Q: What does LAK on r2SCAN geometries give for an In atom (bonded to 6 O at 2.07 to 2.34 Å) in InGaZnO4 in the amorphous state (defect-free, quenched sample 2) (remark: such values missed their lab check, which had only other elements; a learned potential made the glass)?
A: The ¹¹⁵In NQCC (C_Q) is 194 MHz.

Q: What does RPBE//rev-vdW-DF2 give for Al(CH3)Cl2 on Rh(211) (remark: the same calculation in rev-vdW-DF2 missed its lab check; some starts fell apart, so it may be short-lived)?
A: The ΔE_ads (negative for stable adsorption) is -1.35 eV and the energy of formation from Al(s), CH4(g), HCl(g) and H2(g) is -2.77 eV.

Task: estimate the rev-vdW-DF2 result for Sn-doped Mo(110) (one substitutional Sn in the topmost layer) (remark: this method missed its lab check on pure metals).
Answer: substitution energy referenced to solid α-Sn and solid Mo -1.68 eV and segregation energy ΔE_seg referenced to a like site 4.4 Å beneath the surface (negative values favour this site) -2.34 eV

Q: What does HSE06-D3(BJ)//r2SCAN+rVV10 give for the reaction MoO2Cl2 → MoO2Cl* + Cl* on amorphous HfO2 with 6.7×10¹⁴ OH/cm² (1.19 nm² cell) (remark: r2SCAN+rVV10 missed its lab check on barriers; a higher saddle may lie on the way; one patch of a glass that a learned potential made; other bonds change too; the saddle may be that of another motion)?
A: The barrier height measured from the adsorbed state is 0.03 eV and the apparent activation energy relative to the separated reactants is -1.84 eV.

Task: estimate the r2SCAN+rVV10 on rescaled rev-vdW-DF2 geometries result for a single Ti-for-Mo substitution 5.0 Å under the terminating Si plane of tetragonal MoSi2(112) (remark: the same calculation in rev-vdW-DF2 missed its lab check on pure metals).
Answer: substitutional energy of Ti at the Mo site (μ_Ti and μ_Mo from the pure solids) 0.55 eV

Task: estimate the B2GP-PLYP-D3(BJ)//ωB97X-D3(BJ) result for the fragmentation of gaseous SiH(NSi2H6) into SiH and NSi2H6⁻ upon electron capture (remark: not checked against measurements).
Answer: minimum energy thermochemically required for the reaction at 0 K 1.75 eV

Task: estimate the GGA-PBEsol result for a Zn interstitial in wurtzite aluminium nitride (P63mc) (neutral).
Answer: nearest-neighbor Zn–N distance 1.92 Å, bond-stretching force constant k between Zn and its nearest N neighbor 10.3 eV/Å², nearest-neighbor Zn–Al distance 2.23 Å, bond-stretching force constant k between Zn and its nearest Al neighbor 11.2 eV/Å², d(Zn–N) for the 2nd–3rd nearest N atoms 2.32 Å and Zn–N stretching force constant for the 2nd to 3rd nearest N atoms 0.8 eV/Å²

Q: What does r²SCAN give for a Cl interstitial in 3C-carborundum?
A: The d_min(Cl–C), q = +1 is 1.67 Å and the d_min(Cl–C), q = 0 is 1.68 Å.

Q: What does HSE06 ΔSCF on r2SCAN+rVV10 geometries give for a C atom (in a molecule with no bond to the surface; bonded to 2 H, C and P) of intact adsorbed BuPO3H2 on hydroxylated α-cristobalite SiO2(101) (single silanols, 4.9 OH/nm²) (coverage 0.61 per nm²) (remark: its lab check passed, but had no case like this)?
A: The E_B(C 1s) (adsorbate-free surface E_vac = 0, calibrated to one experimental line) is 290.82 eV.

Task: estimate the PBEsol at r2SCAN's lattice result for C incorporated on the Si sublattice adjacent to Ge incorporated on the Si sublattice in beta-trisilicon tetranitride (charge -1, C1 symmetry, local vibrational mode: the only one found about its light atoms, mostly of atoms other than the defect's C, in a phonon gap) (remark: its lab check passed, but had no case like this; the defect has a further local mode, which wasn't calculated).
Answer: harmonic vibrational frequency 798 cm-1

Task: estimate the optB88-vdW//rev-vdW-DF2 result for the reaction SiCl3N(CH3)2* → SiCl2N(CH3)2* + Cl* on Co/Si-terminated CoSi2(110) (remark: the same calculation in rev-vdW-DF2 missed its lab check).
Answer: E_a from the adsorbed reactant 0.48 eV and E_a,app (from the gas-phase reactant) -0.37 eV

Task: estimate the transition-state theory on optB88-vdW//r2SCAN+rVV10 result for the reaction [C2H3O2]* + Ru(tmm)(CO)3 → [C2H3O2]Ru(tmm)(CO)2* + CO (Ru(tmm)(CO)3 = tricarbonyl(trimethylenemethane)ruthenium) at a full inhibitor layer of acetic acid (bound by AcOH + OH* → C2H3O2* + H2O; 4.5 per nm²), less one molecule per cell, on hydroxylated (-111) surface of monoclinic ZrO2, with 4.5 bridging OH groups per nm² (1.33 nm² cell, gas at 10 Pa) (remark: not checked against measurements; an unconfirmed saddle; with estimated vibrations).
Answer: common logarithm of the forward reaction rate coefficient (per second, from the adsorbed state) at 250 °C -5.3

Task: estimate the HSE06-D3//r2SCAN+rVV10 result for WF6 adsorbed on hydroxylated hexagonal La2O3(0001) with 10.0 OH per nm² (coverage 0.83 per nm², intact) (remark: not checked against measurements; partly dissociated, with a bond stretched by over 18%; one of several forms of this termination; the surface is metastable, as it has a lower form; a bond of the surface opens).
Answer: binding energy to the surface (negative if bound) -3.71 eV

Q: What does ωB97M-V//ωB97X-D3(BJ) give for the gas-phase electron-impact dissociative ionization e + WO2Cl2 → WO2Cl⁺ + Cl + 2e (remark: not checked against measurements)?
A: The minimum energy thermochemically required for the reaction at 0 K is 14.13 eV.

Task: estimate the r2SCAN+rVV10 result for the reaction Mo(MeCp)(CO)2(NO) → O* + C8H7MoNO2* (Mo(MeCp)(CO)2(NO) = dicarbonyl(methylcyclopentadienyl)(nitrosyl)molybdenum) on bare TiSi2(001) in the C54 phase (1.57 nm² cell) (remark: this method missed its lab check on barriers; other bonds change too; the slab has a lower form).
Answer: apparent activation energy relative to the separated reactants -4.44 eV

Task: estimate the HSE result for a substitutional Al atom adjacent to a Co interstitial in diamond cubic elemental silicon (Fd-3m) (charge 0, spin 1, about C3v symmetry, nucleus: Si with 4 Si at 2.36 to 2.39 Å and 1 Co at 2.77 Å, 2.77 Å from the atom with the most spin, mean of 3 alike).
Answer: N↑ − N↓ in the atom's Voronoi cell -0.006 electrons, s-projected spin magnetization within the atom's PAW sphere 0.002 electrons, spin-up minus spin-down p occupation in the atom's PAW sphere -0.005 electrons and d contribution to the site's PAW-sphere spin magnetisation 0.002 electrons